AlBiLa2O6 in P-6m2, #187 | mBJ | hole eff. mass (directional harmonic avg.): 1.134 m₀
zinc-blende InP in F-43m, +2% biaxial strain in the (001) plane, other dimensions held | PET-OMat-S+D3(BJ) (machine-learned potential) | total energy per atom referenced to zero strain: 8.566 meV atom⁻¹ | mean biaxial stress (tension positive): 2.567 GPa